Simulation summary

DFT (PBEsol) gives Ga₂NiRh₄Y (P4/mmm, no. 123) a density of states within about 0.4 eV of the Fermi energy of 0.720 states/eV per atom, a spin polarisation of the electronic states near the Fermi level of -24.96 % and a maximum atom-resolved spin moment of 0.630 μB. DFT (r2SCAN) predicts that the Se_P defect (site 2 of 3) in AuPd₃La₂P₄ (C222, no. 21) (1/12 substitution) has a substitution energy E_sub of 0.41 eV. MEAM (force field) predicts that Co₃Ti₄ (P6₃/m, no. 176) has a bulk elastic modulus of 153 GPa. optPBE-vdW predicts that the Cu_Zn defect in spinel ZnSc₂O₄ (1/4 substitution) has a net spin magnetic moment per cell of 0.999 μB and a maximum atom-resolved spin moment of 0.595 μB. DFT (PBEsol) gives Ni₈P (I4/mmm, no. 139) an isotropic aggregate V_S of 2.984 km s⁻¹ and a θ_D^el of 459.4 K. rVV10 gives the Sb_Sn defect (next to 3 Br and 3 I) in Sn₃Br₂I₄ (P-3m1, no. 164) (1/12 substitution) a substitution energy E_sub of 1.85 eV. rVV10 gives a two-dimensional structure of MnTeMoO₆ (P2₁2₁2, no. 18) (2 layers thick) (remark: not the ground state) an energy of cleavage of 0.58 J/m^2. r²SCAN+rVV10 gives the Ni_Co defect in Heusler AlCo₂Ta (1/16 substitution) (remark: doubtful: it includes the strain energy of another functional's geometry) a substitution energy E_sub of 0.13 eV. DFT (r2SCAN) gives a (110) slab of AlFeMnTi (F-43m, no. 216) (8.2 Å slab) (remark: doubtful) a computed E_gap of 0.00 eV. hybrid DFT (HSE06) predicts that CrTiP (P-62m, no. 189) has a ΔE_f of -0.76 eV per atom. DFT (r2SCAN) gives the Zr_Sc defect in Ni₄ScAs₂ (P4₂/mnm, no. 136) (1/4 substitution) a length of lattice vector a of 7.043 angstrom, a c-axis lattice parameter of 3.712 angstrom, an average distance from the dopant site to its 18 nearest neighbors of 3.020 angstrom and a ΔV_atom/V_atom of -0.023 %. hybrid DFT (HSE06) gives ordered In₀.₃Ga₀.₅Al₀.₂P₀.₆As₀.₄ (C2, no. 5) an atomic volume of 22.9 Å3/atom.